Computed values

When Pt4CoNi intermetallic (No. 123) (1/1 SL) is calculated with HSE06, the near-Fermi-level density of states (DOS, window half-width ≈ 0.4 eV) is 0.358 states/eV per atom, the spin polarization around the Fermi energy is -15.44 % and the largest atomic spin magnetic moment is 2.364 μ_B.
We ran r²SCAN+SOC on ZrCuGa (P63/mmc) and found that its near-Fermi-level density of states (DOS, window half-width ≈ 0.4 eV) is 0.657 states/eV per atom.
When HfZrFeNi (Amm2) is calculated with rMS-RPBEl, the near-Fermi-level density of states (DOS, window half-width ≈ 0.4 eV) is 0.826 states/eV per atom.
We ran r²SCAN on V4C2SnGe (P-3m1) (2 + 2 superlattice) and found that its near-Fermi-level density of states (DOS, window half-width ≈ 0.4 eV) is 0.682 states/eV per atom.
When Pt2Rh2CuAl3 (Pmm2) (2 + 2 superlattice) is calculated with r²SCAN, the near-Fermi-level density of states (DOS, window half-width ≈ 0.4 eV) is 0.273 states/eV per atom.
We ran r²SCAN on lanthanum scandium silicide (LaSc2Si) (No. 63) and found that its near-Fermi-level density of states (DOS, window half-width ≈ 0.4 eV) is 1.210 states/eV per atom.
When TiCo2AsP (No. 156) (3/3 SL) is calculated with PBEsol (remark: doubtful: the average over energy may be far from the value at the Fermi level itself, and can even change the other way), the near-Fermi-level density of states (DOS, window half-width ≈ 0.4 eV) is 0.789 states/eV per atom.
We ran r²SCAN+rVV10 on MoCr5 intermetallic (No. 65) and found that its near-Fermi-level density of states (DOS, window half-width ≈ 0.4 eV) is 0.687 states/eV per atom.
We ran r²SCAN on zirconium hafnium chromium selenide (ZrHfCrSe) (No. 38) (1/1 SL) (remark: doubtful: a missing or small moment may come from starting with too little spin, or none) and found that its near-Fermi-level density of states (DOS, window half-width ≈ 0.4 eV) is 0.586 states/eV per atom.
When MnFeIr4Co2 intermetallic (No. 47) (2/2 SL) is calculated with PBEsol (remark: not the ground state; doubtful), the near-Fermi-level density of states (DOS, window half-width ≈ 0.4 eV) is 1.206 states/eV per atom, the spin polarization around the Fermi energy is 19.69 %, the largest atomic spin magnetic moment is 2.351 μ_B, the MAE per atom (> 0 for easy axis) is -0.681 meV atom⁻¹, the MCA energy density (+ easy axis, − easy plane) is -8.811 MJ/m³ and the element-resolved orbital moment for the most magnetic element is 0.050 μ_B.
When ordered Y2Al0.5Ga0.5Sn2 (No. 59) (2/2 SL) is calculated with r²SCAN, the near-Fermi-level density of states (DOS, window half-width ≈ 0.4 eV) is 0.448 states/eV per atom.
We ran revTPSS on Au2In2Sn (P3m1) and found that its near-Fermi-level density of states (DOS, window half-width ≈ 0.4 eV) is 0.412 states/eV per atom.
We ran r²SCAN-L on ZrTl6 intermetallic (No. 225) and found that its near-Fermi-level density of states (DOS, window half-width ≈ 0.4 eV) is 0.556 states/eV per atom.
We ran TPSS on InSn (P-6m2) (1 + 1 superlattice) and found that its near-Fermi-level density of states (DOS, window half-width ≈ 0.4 eV) is 0.538 states/eV per atom.
We ran PBEsol on 2H-AuAlO2 (No. 194) and found that its near-Fermi-level density of states (DOS, window half-width ≈ 0.4 eV) is 0.327 states/eV per atom.
We ran MS0 on zirconium indium nitride (Zr2InN) (No. 166) and found that its near-Fermi-level density of states (DOS, window half-width ≈ 0.4 eV) is 0.406 states/eV per atom.